Calculations on a (110) film of TaAuAg (about 8 Å thick, with Mg for the outermost Ag) with PBEsol yield a D(E) averaged from about 0.2 eV below to about 0.2 eV above EF of 0.481 states/eV per atom.
With PBEsol, we obtain for the (110) facet of PtCo2Fe [P4mm] (5.6 Å film) a D(E) averaged from about 0.2 eV below to about 0.2 eV above EF of 1.146 states/eV per atom, a spin polarization P close to the Fermi level of -62.07 % and a largest local spin magnetic moment μ_spin of 2.987 μB.
With PBEsol, we obtain for the (101) facet of Sn3Sc4Y2O2 [I4/mmm] (12.8 Å film) a D(E) averaged from about 0.2 eV below to about 0.2 eV above EF of 0.638 states/eV per atom.
With PBEsol, we obtain for WZr2Ge2 [P4/mbm] a D(E) averaged from about 0.2 eV below to about 0.2 eV above EF of 0.302 states/eV per atom, an arithmetic mean of the Voigt and Reuss shear moduli of 102.9 GPa, a VRH-averaged elastic modulus E of 257.8 GPa, a single-crystal elastic constant C11 of 295.1 GPa, a single-crystal elastic constant C12 of 147.3 GPa and a single-crystal elastic constant C13 of 109.3 GPa.
Calculations on a free-standing 2D crystal of ordered NiTe0.5Se1.5 [R-3m] (2 layers) with r²SCAN+D3(BJ) yield a D(E) averaged from about 0.2 eV below to about 0.2 eV above EF of 0.444 states/eV per atom.
Calculations on the (110) facet of Ru2BaO8 [C2/m] (14.1 Å film) with PBEsol yield a D(E) averaged from about 0.2 eV below to about 0.2 eV above EF of 0.746 states/eV per atom, a spin polarization P close to the Fermi level of 74.42 % and a largest local spin magnetic moment μ_spin of 0.447 μB.
Calculations on the (100) facet of NiZnLaGe2 [I-4m2] (6.2 Å film) with PBEsol (remark: doubtful) yield a D(E) averaged from about 0.2 eV below to about 0.2 eV above EF of 0.643 states/eV per atom.
Calculations on the (100) facet of Cu2ZrSi2 [I4/mmm] (9.3 Å film) with r2SCAN yield a D(E) averaged from about 0.2 eV below to about 0.2 eV above EF of 0.462 states/eV per atom.
With r2SCAN, we obtain for the (10-10) facet of Ga3CoLa3Ge2 [P-62m] (6.2 Å film) a D(E) averaged from about 0.2 eV below to about 0.2 eV above EF of 0.525 states/eV per atom, a spin polarization P close to the Fermi level of -16.68 % and a largest local spin magnetic moment μ_spin of 0.853 μB.
With PBEsol, we obtain for a slab model of the (001) surface of WTa2 (about 10 Å thick) a D(E) averaged from about 0.2 eV below to about 0.2 eV above EF of 0.840 states/eV per atom.
Calculations on the (010) facet of In2AuCa [Cmcm] (10.8 Å film) with HSE06 (remark: doubtful) yield a D(E) averaged from about 0.2 eV below to about 0.2 eV above EF of 0.313 states/eV per atom.
With vdW-DF3-opt1, we obtain for the (100) surface of NbNi2 [Cmcm] (7.8 Å film) a D(E) averaged from about 0.2 eV below to about 0.2 eV above EF of 1.080 states/eV per atom.
With PBEsol, we obtain for the (110) facet of AlNiP [F-43m] (7.7 Å film) a D(E) averaged from about 0.2 eV below to about 0.2 eV above EF of 0.228 states/eV per atom.
With HISS, we obtain for the (11-20) facet of hexagonal C40 titanium disilicide (6.2 Å film) a D(E) averaged from about 0.2 eV below to about 0.2 eV above EF of 0.389 states/eV per atom.
With PBEsol, we obtain for the (110) facet of AlCuNiTi [F-43m] (4.2 Å film) a D(E) averaged from about 0.2 eV below to about 0.2 eV above EF of 0.751 states/eV per atom.
Calculations on the (101) facet of In4Ca9 [I4/m] (4.9 Å film) with r2SCAN yield a D(E) averaged from about 0.2 eV below to about 0.2 eV above EF of 0.475 states/eV per atom.